Calculated properties

(110)-oriented half-Heusler NiMnSb surface, thickness t = 8.2 Å by DFT-LDA (remark: doubtful: the average over energy may be far from the value at the Fermi level itself, and can even change the other way) → spin polarisation near the Fermi level 48.61 %